Simulation summary

SnGe2C3Si2 (P1) by r2SCAN meta-GGA → mean atomic volume 14.3 Å³/atom
NbAu4Ag (P4/mmm), neutral vacancy on the silver sublattice (V(Ag)), 24-atom supercell by SCAN → D(E) averaged from about 0.4 eV below to about 0.4 eV above EF 0.468 states/eV per atom
α-O2Te (P4_12_12), gold incorporated on the tellurium sublattice, substituted fraction x = 1/8 by HSE06 hybrid DFT (remark: doubtful: it includes the strain energy of another functional's geometry) → substitutional energy 4.90 eV
MgS2C2O6F6 (R-3), 2D sheet, 1 ML by SevenNet-l3i5+D3(BJ) (machine-learned potential) → cleaving energy 0.13 J/m²
ordered Hf0.6Ti0.4SSe (Cm) by r2SCAN meta-GGA (remark: doubtful: it includes the strain energy of another functional's geometry) → ΔHf -1.56 eV/atom
TiS3 (P21/m), Re substituting for Ti, 1 in 8 by r2SCAN+D3(BJ)-ATM → net μ_spin per cell 1 μ_B, largest atomic spin magnetic moment 0.197 μ_B
lithium azide (LiN3), (010) slab, 9.9 Å slab by PBEsol+D3(BJ) → E_vac − E_CBM 1.83 eV
MnFe3Ni (R3m), (11-20) slab, 4.8 Å slab by r2SCAN meta-GGA (remark: doubtful: it includes the strain energy of another functional's geometry) → E_surf 1.60 J/m²
MnAsSe4, Ti substituting for Mn in a sheet, 25% Ti by HSE06 hybrid DFT → net μ_spin per cell 7.962 μ_B, largest atomic spin magnetic moment 3.355 μ_B
Ga3NP2 (Imm2) by HSE06 hybrid DFT → computed largest energy gap near the Fermi level 1.165 eV, computed HOMO-LUMO gap 1.165 eV
ordered Sn0.3Ge0.3Si0.4 (Cm), neutral germanium self-interstitial (Ge(i)), 30-atom supercell by r2SCAN meta-GGA → maximum host-atom displacement Δr_max 0.375 Å
TaNb2W4Mo (Pmmm), zirconium atom occupying a niobium lattice site (Zr(Nb)), 1 in every 8 substituted by r2SCAN meta-GGA → lattice constant a 4.532 Å, unit-cell edge length b 4.556 Å, unit cell dimension c 6.431 Å, average bond length at the dopant site (8 nearest neighbors) 2.813 Å, change in average atomic volume 0.507 %
Ge4Si3 (Cm), neutral vacancy on the silicon sublattice (V(Si)) (site 4 of 6), 42-atom supercell by r2SCAN meta-GGA (remark: doubtful: a label or description may not fit the structure that was computed) → mean outward NN displacement Δr around the defect -0.570 Å, maximum host-atom displacement Δr_max 2.060 Å
ScCuB (Cmcm), neutral vacancy on the scandium sublattice (V(Sc)), 30-atom supercell by r2SCAN+rVV10 → D(E) averaged from about 0.4 eV below to about 0.4 eV above EF 0.388 states/eV per atom
rubidium calcium trichloride (RbCaCl3) (I4/mcm), (100) slab, 7.4 Å slab by HSE06 hybrid DFT → computed energy band gap 6.21 eV
Au2Ag8In (C2/m), (001) slab, 6.2 Å slab by DFT (PBEsol) → E_surf 1.26 J/m²
Ba6NiAu (P-31c), (10-10) slab, 13.3 Å slab by HSE06 hybrid DFT (remark: doubtful: it includes the strain energy of another functional's geometry) → E_surf 0.33 J/m²
ScPdAuZn (F-43m), neutral gold on the palladium site (Au(Pd)), 32 atoms per supercell, pure elements as reference by HSE06 hybrid DFT (remark: doubtful: it includes the strain energy of another functional's geometry) → ΔEf 0.62 eV
YAu2Si2 (I4/mmm), indium atom occupying a silicon lattice site (In(Si)), 1 in every 10 substituted by r2SCAN+SOC → substitutional energy 0.47 eV
WNi3 (P6_3/mmc) by HSE06 hybrid DFT → D(E) averaged from about 0.2 eV below to about 0.2 eV above EF 0.563 states/eV per atom
Nb2CrMn (Fm-3m), (110) surface, 10.8 Å film by DFT (PBEsol) → work function Φ 4.60 eV
TaWRu6 (P4/mmm), neutral Ta-on-W antisite, 32-atom cell, from the pure elements by HSE06 hybrid DFT (remark: doubtful: it includes the strain energy of another functional's geometry) → ΔEf -0.87 eV
IrNi6Cu5 (Immm) by PET-OMat-S (machine-learned potential) → ΔHf 0.04 eV/atom
CsYZnTe3 (Cmcm), arsenic atom occupying a tellurium lattice site (As(Te)) (6-fold site), 1 in every 18 substituted by HSE06 hybrid DFT → computed largest energy gap near the Fermi level 1.996 eV, computed HOMO-LUMO gap 0.000 eV
Hf2AgCu (P4mm), zinc atom occupying a silver lattice site (Zn(Ag)), 1 in every 8 substituted by SevenNet-0 (machine-learned potential) → substitutional energy 0.07 eV
BaSr3O3 (R3m) by N12 → effective mass of electrons 0.32 mₑ
ScZr2P (Cmcm), antimony atom occupying a phosphorus lattice site (Sb(P)), 1 in every 6 substituted by r2SCAN meta-GGA → lattice constant a 3.602 Å, unit-cell edge length b 10.66 Å, unit cell dimension c 8.610 Å, average bond length at the dopant site (9 nearest neighbors) 2.922 Å, change in average atomic volume 2.812 %
ordered GaTe0.5S0.5, 2D sheet by DFT-LDA → valence band maximum below the vacuum level 5.58 eV
CoNiAs (F-43m), (110) slab, 5.7 Å slab by DFT (PBEsol) → E_surf 1.59 J/m²
Fe2Co3Pd (P3m1), nickel atom occupying a cobalt lattice site (Ni(Co)) (site 3 of 3), 16.7% Ni doping by MS-B86bl → D(E) averaged from about 0.4 eV below to about 0.4 eV above EF 0.860 states/eV per atom, DOS spin polarization near EF -61.10 %, net μ_spin per cell 20.91 μ_B, largest atomic spin magnetic moment 2.790 μ_B
CaZnSi (P6_3/mmc), nickel atom occupying a zinc lattice site (Ni(Zn)), 1 in every 8 substituted by DFT (PBEsol) (remark: doubtful) → substitutional energy 0.07 eV
Cu5NiAl6 (P2/m) by MACE-MPA-0 (machine-learned potential) (remark: doubtful: it relaxed to a cell whose proportions differ from the given one's by over 8%) → mean atomic volume 13.1 Å³/atom